DFT results

| Compound | Space group | Case | Functional | Remark | Surface energy [J m⁻²] | lab value |
|---|---|---|---|---|---|---|
| orthorhombic CaMgSi | Pnma | (001)-oriented surface, t_film = 16.5 Å | LDA | doubtful: it includes the strain energy of another functional's geometry | 1.00 | - |
| RhCoAl2 | P4/mmm | (110) surface, 8.3 Å film | PBE | - | 1.96 | - |
| pyrite-type HAlO2 | - | (001)-oriented surface, t_film = 4.8 Å | MACE-MPA-0 (machine-learned potential) | - | 0.29 | HAlO2 (boehmite, Cmcm): mean surface energy = 0.5 J/m² |
| SnSiO4 | P21212 | (010) surface, 4.9 Å film | PBEsol | - | 0.84 | - |
| rhombohedral Cd3Hg2S4Se | R3m | (11-20)-oriented surface, t_film = 8.5 Å | Stillinger-Weber (force field) | - | 0.78 | - |
| orthorhombic Hf2ZrCN2 | Imm2 | (010)-oriented surface, t_film = 6.9 Å | WC | doubtful: it includes the strain energy of another functional's geometry | 1.85 | - |
| Rh2S3 | R-3c | (0001) surface, 7.9 Å film | PET-OMAD-S+D3(BJ) (machine-learned potential) | - | 1.80 | - |
| Fe2Co5 | C2/m | (100) surface, 3.9 Å film | PBE | - | 2.67 | - |
| rhombohedral Li3Ga2 | R-3m | (0001)-oriented surface, t_film = 4.6 Å | r2SCAN | - | 0.72 | - |
| tetragonal HfZrC2 | P4/mmm | (110)-oriented surface, t_film = 7.0 Å | PW91 | doubtful: it includes the strain energy of another functional's geometry | 1.77 | - |
| TiCoNi2Al2 | P3m1 | (11-20) surface, 4.1 Å film | SevenNet-0 (machine-learned potential) | - | 1.65 | - |
| TaW2 | Fmmm | (010) surface, 11.5 Å film | PET-OMat-S (machine-learned potential) | - | 2.94 | - |